Task: estimate the TASK on r2SCAN geometries result for Se-substituted InSb (F-43m, 6.25% Se occupancy on the Sb site, 9.0×10²⁰ cm⁻³) (periodic array of neutral dopants, at the undoped r2SCAN+rVV10 lattice, no spin-orbit coupling) (remark: not checked against measurements).
Answer: computed Eg (undoped host) 0.403 eV